DFT results

According to hybrid DFT (HSE06), Tl₂PbPaCl₈ (Pmmm) has a calculated smallest direct gap of 3.09 eV.